Formula; Symmetry; System; Theory; Remark; Highest stable charge [e]; Lowest stable charge [e]
luzonite Ga3AlAs4; P-43m; C on Al's site, an ordered alloy; DD-RSH-CAM; this method missed its lab check; 1; -1
rhombohedral BaTiO3; R3m; W on Ti's site; r2SCAN with HSE06 band edges; a further charge may be stable; 2; 0.00